Computed values

vdW-DF-cx run on Pt6MoTi [No. 123] finished: magnetic moment per atom = 0.22 μB per atom
HSEsol run on Au6VTa [No. 65] finished: magnetic moment per atom = 0.28 μB per atom
hybrid DFT (HSE06) run on Sn2AgTe3 [No. 71], +3% axial strain along [010] at fixed cross-section finished: computed energy gap = 0.00 eV
hybrid DFT (HSE06) run on CaSiP2O8 [No. 12] finished: ΔHf = -2.68 eV atom⁻¹
HISS run on Sn3Si4C3 [No. 160], +2% isotropic strain within the (0001) plane (remark: doubtful) finished: N(E) within ~0.2 eV of EF = 0.051 states/eV per atom, strain energy = 9.523 meV atom⁻¹
DFT (PBEsol) run on SrNiRuSi2 [F222] finished: average volume per atom = 16.8 A^3/atom
DFT (LDA) run on Zn2Ge2P2SbAs [P1], +2.4% biaxial strain in the (001) plane finished: strain energy = 8.591 meV atom⁻¹, average in-plane normal stress (+ tensile, − compressive) = 2.536 GPa
hybrid DFT (HSE06) run on NiGe [P213] finished: N(E) within ~0.2 eV of EF = 0.244 states/eV per atom
HISS run on NiCoLa2O6 [No. 148], shear strain of +3.6% between the [11-20] and [1-100] directions finished: magnetic moment per atom = 0.30 μB per atom
DFT (PBEsol) run on PdMoTiHf [No. 99] finished: bulk modulus K = 173 GPa
AM05 run on LiAlTe2 [I-42d] finished: computed energy gap = 2.41 eV
DFT (r2SCAN) run on ZrLi2K2Se4 [No. 12] finished: lowest optical phonon frequency at Γ (imaginary shown as negative) = 61.74 cm⁻¹
DFT (PBEsol) run on Nb2BC [Amm2] finished: ΔHf = -0.43 eV atom⁻¹
hybrid DFT (HSE06) run on NbLuO4 [No. 216] finished: electron effective mass m* = 0.75 m0
PET-MAD-S 1.6 (machine-learned potential) run on half-Heusler PtHfGe finished: ΔHf = -1.06 eV atom⁻¹
AM05 run on NbLu2KO6 [No. 146] finished: average volume per atom = 14.0 A^3/atom